PBE run on Zr2Rh2BiSb (R3m) finished: frequency of the lowest Γ-point optical mode (negative values denote imaginary frequencies) = 88.93 cm-1
PBE run on (010) InGaAl2N4 surface (Cm), d_slab = 6.5 Å finished: EA = 4.0 eV
SevenNet-l3i5 (machine-learned potential) run on InGa5As6 (P31m) finished: formation energy from the elements = -0.3 eV per atom
revPBE run on In2AlGaS6 (R3), Pb_In center (site 1 of 2), 1-in-6 replacement (remark: doubtful) finished: net spin magnetization integrated over the cell = 0.245 μ_B, maximum site-projected spin moment = 0.034 μ_B
PBEsol run on TiWAl6 (C2/m), W_Al⁰ center (next to 8 Al, 1 Ti and 3 W), cell size N_atoms = 24 finished: DOS within ~0.4 eV of EF = 0.488 states/eV per atom
PET-MAD-S 1.6 (machine-learned potential) run on (111) FeIr3 surface (Pm-3m), d_slab = 8.7 Å finished: surface energy σ = 2.6 J/m^2
PET-OMat-S+D3(BJ) (machine-learned potential) run on (100) Hg2ZnTeS2 surface (Imm2), d_slab = 8.6 Å finished: surface energy σ = 0.4 J/m^2
AM05 run on (110) ZrNF surface (F-43m), d_slab = 5.5 Å finished: theoretical direct band gap = 2.538 eV
PBEsol run on (110) VTaC2 surface (P4/mmm), d_slab = 8.7 Å finished: work function Φ = 4.0 eV
r2SCAN+D3(BJ)-ATM run on orthorhombic LaScO3 (Pnma), (001) surface, 11.3 Å film finished: EA = 1.7 eV
LDA run on MnP2SnS6, sheet finished: ionisation energy = 5.4 eV
PBE run on InGa2Al3P6 (P31m), V_P⁰ center (next to 3 Al and 1 Ga), cell size N_atoms = 36 finished: average nearest-neighbor outward relaxation at the defect site = -0.119 Å, largest displacement of a host atom = 0.364 Å
HSE06 run on Al3BN4, atomically thin sheet finished: ionisation energy = 6.1 eV
PBEsol run on ordered Hf0.5Ti0.5C (P4/mmm), F_C center (next to 2 Hf and 4 Ti), 1-in-16 replacement finished: unit-cell edge length a = 3.179 Å, lattice constant c = 4.455 Å, doped-site bond distance d_avg, averaged over the 6 nearest neighbours = 2.379 Å, ΔV/V (per-atom volumes) = 0.885 %
LDA run on MoSeTe (P-6m2), As_Se center, doped with 25% arsenic (remark: doubtful) finished: net spin magnetization integrated over the cell = 0.000 μ_B, maximum site-projected spin moment = 0.000 μ_B
PBE run on ordered AlP0.5As0.5 (P3m1), Te_P center, +1.2% biaxial strain in the (0001) plane, 1/9 doping finished: unit-cell edge length a = 4.011 Å, lattice constant c = 6.513 Å, doped-site bond distance d_avg, averaged over the 4 nearest neighbours = 2.708 Å, ΔV/V (per-atom volumes) = 0.407 %